DFT results

| crystal | symmetry | system | functional | remark | result |
|---|---|---|---|---|---|
| Al8SbAs7 | F-43m, No. 216 | Na interstitial (Na_i), chemically ordered alloy | DD-RSH-CAM | a lower state may be missing; this method missed its lab check | maximum stable charge state, q_max 1 e; minimum stable charge state 0.00 e |
| HfZrO4 (HZO) | Cmmm, No. 65 | Ag interstitial (Ag_i) | DD-RSH-CAM | a further charge may be stable; a lower state may be missing; the carriers may be the host's own; this method missed its lab check | maximum stable charge state, q_max 3 e; minimum stable charge state -1 e |
| rhombohedral antimony(III) telluride | - | Ni interstitial (Ni_i) | HSE06 | a lower state may be missing; a further charge may be stable; this method missed its lab check | maximum stable charge state, q_max 1 e; minimum stable charge state 0.00 e |
| Si2CN4 (silicon carbodiimide nitride) | Aea2, No. 41 | Pd interstitial (Pd_i) | HSE06 | a lower state may be missing; this method missed its lab check | maximum stable charge state, q_max 2 e; minimum stable charge state -2 e |
| Zn4SeS3 | P-43m, No. 215 | B-on-Se substitution (BSe), chemically ordered alloy | HSE06 | a charge may not be stable; a further charge may be stable | maximum stable charge state, q_max 5 e |
| rhombohedral YOF | R-3m | interstitial Cr | DD-RSH-CAM | a lower state may be missing; a charge may not be stable; a further charge may be stable; the carriers may be the host's own; this method missed its lab check | maximum stable charge state, q_max 5 e |
| zinc-blende gallium(III) phosphide | F-43m, No. 216 | K-on-Ga substitution (KGa) | DD-RSH-CAM | a further charge may be stable | maximum stable charge state, q_max 0.00 e; minimum stable charge state -2 e |
| anosovite-type tantalum(V) nitride | - | K interstitial (K_i) | HSE06 | a lower state may be missing; this method missed its lab check | maximum stable charge state, q_max 1 e; minimum stable charge state 0.00 e |